Within DFT-PBEsol, Cs4BiAsO5 (Cm) (remark: without LO-TO splitting) is found to have a highest zone-center phonon of 717 cm⁻¹.
Within PBEsol+DMFT, LiMgPdSn-type CrFeCoGe ((001) biaxial strain, ε = -0.8%) is found to have a largest lasting moment of a d shell in the paramagnet of 2.195 μB and a largest instantaneous moment of a d shell of 2.777 μB.
AgPS3 (Immm) was studied in DFT (r2SCAN), where its median energy of the optical transitions equals 6.553 eV.
Within DFT (r2SCAN), Ca2Ga2O5 (Ima2) (+2.4% uniaxial deformation along [010]) is found to have a volume of 12.3 Å³ per atom.